Calculations on orthorhombic ScFe₆Al₆ [Immm, no. 71] with r²SCAN yield an elastic stiffness constant C44 of 51.8 GPa, an elastic stiffness constant C55 of 107 GPa and an elastic stiffness constant C66 of 58.8 GPa.